Simulation summary

Crystal	Space group	System	measured	Method	Result
Au1 Hf4 N2 Sn1	P-6m2	-	-	r²SCAN	lattice constant a 3.258 angstrom; unit-cell parameter c 14.12 angstrom; mass density 13.54 g/cm^3; average nearest-neighbor distance 2.427 angstrom; smallest interatomic separation 2.236 angstrom
wurtzite InN	P63mc	As substituting for In, 1 in 24	-	r²SCAN	lattice constant a 3.538 angstrom; unit-cell parameter c 5.723 angstrom; avg. dopant–NN distance (4 neighbors) 1.862 angstrom; ΔV/V (per-atom volumes) -0.481 %
Al4 Ga2 Pd1 Y1	P4/mmm	-	-	r²SCAN	lattice constant a 4.171 angstrom; unit-cell parameter c 8.310 angstrom; mass density 5.086 g/cm^3; average nearest-neighbor distance 2.578 angstrom; avg. distance from Pd to its 8 NNs 2.529 angstrom
Cu5In	Cmmm	-	-	r²SCAN	lattice constant a 3.833 angstrom; unit-cell parameter b 10.63 angstrom; unit-cell parameter c 3.834 angstrom
ordered Cd0.4Hg0.6Se0.4Te0.6	Cm	-	-	r²SCAN	lattice constant a 7.859 angstrom; unit-cell parameter b 4.538 angstrom; unit-cell parameter c 18.68 angstrom
Rh1 Ti3 Zn2	P4mm	Li_Zn (next to 1 Rh, 9 Ti and 4 Zn), 1 of 8 replaced	-	r²SCAN	lattice constant a 3.126 angstrom; unit-cell parameter c 9.362 angstrom; avg. dopant–NN distance (14 neighbors) 2.901 angstrom; ΔV/V (per-atom volumes) 0.248 %
Ga1 S2	P-1	-	-	HSE06+D3	lattice constant a 3.681 angstrom; unit-cell parameter b 5.250 angstrom; unit-cell parameter c 7.513 angstrom; mass density 3.182 g/cm^3; average nearest-neighbor distance 2.205 angstrom; mean interlayer distance 5.091 angstrom
Mg1 Pd4 Sb1	C2/m	-	-	GGA-PBEsol	lattice constant a 4.591 angstrom; unit-cell parameter b 9.049 angstrom; unit-cell parameter c 4.619 angstrom
Fr1 Ga1 P1	Immm	-	-	r²SCAN	lattice constant a 3.866 angstrom; unit-cell parameter b 9.746 angstrom; unit-cell parameter c 10.98 angstrom; mass density 5.196 g/cm^3; average nearest-neighbor distance 2.783 angstrom; smallest interatomic separation 2.309 angstrom
HfAuAl	P31m	-	-	r²SCAN	lattice constant a 6.777 angstrom; unit-cell parameter c 4.108 angstrom
S5 Sn4	I4/m	-	-	GGA-PBEsol	lattice constant a 8.795 angstrom; unit-cell parameter c 5.542 angstrom; mass density 4.920 g/cm^3; average nearest-neighbor distance 2.687 angstrom; smallest interatomic separation 2.684 angstrom
La5 O1 Sn3	P63/mcm	P_O, 1 of 4 replaced	-	r²SCAN	lattice constant a 9.495 angstrom; unit-cell parameter c 6.969 angstrom; avg. dopant–NN distance (6 neighbors) 2.903 angstrom; ΔV/V (per-atom volumes) 3.184 %
Ga1 Si2 Y2	-	film, in (100) orientation,, with a thickness of about 8 Å, orientation given in the ordered crystal's own axes	-	GGA-PBEsol	lattice constant a 5.802 angstrom; unit-cell parameter b 8.561 angstrom; average nearest-neighbor distance 2.659 angstrom; z_max − z_min of the atomic positions 6.255 angstrom
barium metatantalate	P-31m	-	BaTa2O6 (hexagonal, P6/mmm): density = 7.65 g/cm³ (experimental density)	r²SCAN	lattice constant a 5.361 angstrom; unit-cell parameter c 5.675 angstrom; mass density 6.998 g/cm^3; average nearest-neighbor distance 2.074 angstrom; smallest interatomic separation 1.992 angstrom
Ca1 Ga4 O7	C2/c	S_O (site 1 of 4), 1 of 14 replaced	-	r²SCAN	lattice constant a 13.66 angstrom; unit-cell parameter b 9.298 angstrom; unit-cell parameter c 5.621 angstrom; avg. dopant–NN distance (2 neighbors) 2.221 angstrom; ΔV/V (per-atom volumes) 5.579 %
stannite-type CZTS	-	Hf_Cu, 1 of 10 replaced	-	r²SCAN	lattice constant a 5.465 angstrom; unit-cell parameter c 11.02 angstrom; avg. dopant–NN distance (4 neighbors) 2.406 angstrom; ΔV/V (per-atom volumes) 3.855 %